Calculated properties

At the r2SCAN meta-GGA level, Ga₃BP₄ (R3m, No. 160) (uniaxial strain ε = +1% along [0001]) shows a mean lateral strain ε_lat of -0.184 %.
At the MS0 level, ordered Hf₀.₂₅Ti₀.₇₅O₂ (Pm, No. 6) shows a theoretical minimum direct band gap of 3.596 eV.
According to HISS, InGaSbN (P4/nmm, No. 129) has a lowest ω_opt(Γ) (< 0 if imaginary) of -72.01 cm^-1.
According to DFT-LDA, Pb₂CdS₂Se (P3̄m1, No. 164) has a mean atomic volume of 23.6 Å^3/atom.
At the r2SCAN+rVV10 level, ZrTiSi2 (Pmc21) shows a formation energy from the elements of -0.88 eV per atom.
According to PET-OMat-S (machine-learned potential), TaPt₆Si₄ (P6̄m2, No. 187) has a lowest ω_opt(Γ) (< 0 if imaginary) of 43.51 cm^-1.
At the DFT (PBEsol) level, Ta₅Pt (Cmmm, No. 65) shows a mean density of states in a window of roughly ±0.2 eV centred on EF of 0.764 states/eV per atom, a G_VRH of 80.71 GPa, a Hill Young's modulus EH of 216.7 GPa, an orientationally averaged unscreened plasma frequency of 5.261 eV, a ⟨ρλ⟩ (orientational average) of 9.245 10⁻¹⁶ Ω m² and a Poisson's ratio (Voigt–Reuss–Hill average) of 0.342.
According to HISS, CdZnO2 (P3m1) has a theoretical band gap of 1.61 eV.
At the DFT (PBEsol) level, LaYO₃ (P3̄m1, No. 164) shows a lowest ω_opt(Γ) (< 0 if imaginary) of 72.22 cm^-1, a lattice thermal conductivity (κxx + κyy + κzz)/3 at 300 K of 3.135 W/(m K), a lattice thermal conductivity κ⊥ (normal to c) at 300 K of 3.152 W/(m K), a κph ∥ c at 300 K of 3.102 W/(m K) and a lattice thermal conductivity (κxx + κyy + κzz)/3 at 300 K with one isotope per element of 3.136 W/(m K).
At the optPBE-vdW level, MgPb₂S₃ (Immm, No. 71) shows an electron effective mass of 0.26 mₑ.
At the HSE03 level, MgTi5 (P-6m2) (at 15 GPa) shows a lowest ω_opt(Γ) (< 0 if imaginary) of 52.34 cm^-1.
According to DFT (PBEsol), Ba2NF (R-3m) has a formation energy from the elements of -1.81 eV per atom.
At the r2SCAN meta-GGA level, LaSeO₃F (P2₁/m, No. 11) shows a lowest ω_opt(Γ) (< 0 if imaginary) of 35.64 cm^-1.
According to DFT-LDA, BaCaSi4 (C2221) (remark: doubtful: it includes the strain energy of another functional's geometry) has a formation energy from the elements of -0.39 eV per atom.
At the HSE06 hybrid DFT level, Sc2NbSiO7 (Cm) shows a formation energy from the elements of -3.11 eV per atom.
According to DFT (PBEsol), W₂Mo (Fmmm, No. 69) has a resistivity ρ at 300 K of 5.7 micro-ohm cm.
At the DFT (PBEsol) level, MgAg₂TiS₄ (I4̄, No. 82) (remark: doubtful) shows an electron effective mass of 1.08 mₑ.
At the HSE06 hybrid DFT level, CdHg₃Se₂STe (Cm, No. 8) shows a theoretical minimum direct band gap of 0.258 eV.
According to PBEsol+D3(BJ), ordered Mg₀.₅Cd₀.₅O (R3m, No. 160) (remark: without LO-TO splitting) has a highest-frequency Γ mode without LO–TO splitting of 578 cm^-1.
At the HSE12s level, Sc₆AlN₇ (Immm, No. 71) (-1.6% equibiaxial strain in (001)) shows a theoretical minimum direct band gap of 1.529 eV, a strain energy of 9.604 meV per atom and a mean in-plane stress (negative in compression) of -9.083 GPa.
At the DFT-LDA level, CaVO₃ (Cmcm, No. 63) shows a net magnetization of 0.20 μB per atom.
According to GFN1-xTB (tight binding), Al₄PAs₂Sb (P4̄2m, No. 111) has a mean atomic volume of 22.4 Å^3/atom.
According to DFT (PBEsol), WTi₂VC₄ (R3m, No. 160) (remark: without LO-TO splitting) has a highest-frequency Γ mode without LO–TO splitting of 730 cm^-1.
At the r2SCAN meta-GGA level, Cs₂AuAs (Cmcm, No. 63) (-1.5% equibiaxial strain in (001)) shows a lowest ω_opt(Γ) (< 0 if imaginary) of 26.61 cm^-1.